[HSE06+BSE] spinel Mg₂SiO₄, -3.6% biaxial strain in the (001) plane: refractive index at 589 nm with excitons = 1.754 [measured: unstrained Mg2SiO4 (olivine): refractive index 1.651 (at 589 nm, mean index)]
[HSE06+BSE] CaSr₃O₄ (Pm-3m): refractive index at 589 nm with excitons = 2.042